Calculations on Br₆InScSr (P3̄1c) with r2SCAN with spin–orbit coupling yield a spin-orbit-induced spin splitting in the valence band of 0.00 meV, a valence-band spin-splitting constant of 0.00 eV Å, a CB spin splitting of 0.00 meV and a spin-splitting strength α in the conduction band of 0.00 eV Å.

With r2SCAN with spin–orbit coupling, we obtain for As₄S₇Sn (P2₁/m) a spin-orbit-induced spin splitting in the valence band of 0.00 meV, a valence-band spin-splitting constant of 0.00 eV Å, a CB spin splitting of 0.00 meV and a spin-splitting strength α in the conduction band of 0.00 eV Å.

With r2SCAN with spin–orbit coupling, we obtain for GeSe₄Sr₃ (Pmn2₁) a spin-orbit-induced spin splitting in the valence band of 0.00 meV, a valence-band spin-splitting constant of 0.08 eV Å, a CB spin splitting of 0.00 meV and a spin-splitting strength α in the conduction band of 0.15 eV Å.

With r2SCAN with spin–orbit coupling, we obtain for Ga₂SSe₂ (Cc) a spin-orbit-induced spin splitting in the valence band of 9 meV, a valence-band spin-splitting constant of 0.20 eV Å, a CB spin splitting of 0.00 meV and a spin-splitting strength α in the conduction band of 0.16 eV Å.

With r2SCAN with spin–orbit coupling, we obtain for BaO₆Sr₅ (C2/m) a spin-orbit-induced spin splitting in the valence band of 0.00 meV, a valence-band spin-splitting constant of 0.00 eV Å, a CB spin splitting of 0.00 meV and a spin-splitting strength α in the conduction band of 0.00 eV Å.

Calculations on C₆H₁₀N₁₈O₄ (P2₁/c) with r2SCAN with spin–orbit coupling yield a spin-orbit-induced spin splitting in the valence band of 0.00 meV, a valence-band spin-splitting constant of 0.00 eV Å, a CB spin splitting of 0.00 meV and a spin-splitting strength α in the conduction band of 0.00 eV Å.

Calculations on GaLiPo₂ (I4̄2d) with r2SCAN with spin–orbit coupling yield a spin-orbit-induced spin splitting in the valence band of 5 meV, a valence-band spin-splitting constant of 0.35 eV Å, a CB spin splitting of 7 meV and a spin-splitting strength α in the conduction band of 0.63 eV Å.

Calculations on Br₆Cs₃Rb₂Tl (C2/m) with r2SCAN with spin–orbit coupling yield a spin-orbit-induced spin splitting in the valence band of 0.00 meV, a valence-band spin-splitting constant of 0.00 eV Å, a CB spin splitting of 0.00 meV and a spin-splitting strength α in the conduction band of 0.00 eV Å.

With r2SCAN with spin–orbit coupling, we obtain for Li2ScAlS4 (Imma) a spin-orbit-induced spin splitting in the valence band of 0.00 meV, a valence-band spin-splitting constant of 0.00 eV Å, a CB spin splitting of 0.00 meV and a spin-splitting strength α in the conduction band of 0.00 eV Å.

With r2SCAN with spin–orbit coupling, we obtain for AlBH₅NO₉P₂ (P2₁/c) a spin-orbit-induced spin splitting in the valence band of 0.00 meV, a valence-band spin-splitting constant of 0.00 eV Å, a CB spin splitting of 0.00 meV and a spin-splitting strength α in the conduction band of 0.00 eV Å.

Calculations on BH₇LiN (Pnma) with r2SCAN with spin–orbit coupling yield a spin-orbit-induced spin splitting in the valence band of 0.00 meV, a valence-band spin-splitting constant of 0.00 eV Å, a CB spin splitting of 0.00 meV and a spin-splitting strength α in the conduction band of 0.00 eV Å.

With r2SCAN with spin–orbit coupling, we obtain for C₁₂H₂₁NO (P1̄) a spin-orbit-induced spin splitting in the valence band of 0.00 meV, a valence-band spin-splitting constant of 0.00 eV Å, a CB spin splitting of 0.00 meV and a spin-splitting strength α in the conduction band of 0.00 eV Å.